Computed values

Compound, Space group, Method, Bulk modulus [GPa]
CsCdAs, P4/nmm, PBEsol, 21